Within DFT (r2SCAN), a pair of substitutional Co and Cl atoms on the Cu sublattice of Cu in Fm-3m (108-site supercell, pair separation 4.39 Å, lattice-site separation 4.37 Å, 2 common host neighbors) (remark: a lower filling of the d orbitals may be missing) is found to have a magnetic moment of Co of 1.86 μB and a magnetic moment of Cl of 0.00 μB.